DFT results

With r²SCAN, we obtain for Sc2Ba3O6 (No. 139) (absolute temperature 300 K) a wavenumber below which modes carry 50% of the heat in a polycrystal with 100 nm grains of 84 cm⁻¹ and a wavenumber below which modes carry 90% of the heat in a polycrystal with 100 nm grains of 342 cm⁻¹.

Calculations on Sc7BCl12 (No. 146) (absolute temperature 300 K) with r²SCAN yield a wavenumber below which modes carry 50% of the heat in a polycrystal with 100 nm grains of 52 cm⁻¹ and a wavenumber below which modes carry 90% of the heat in a polycrystal with 100 nm grains of 123 cm⁻¹.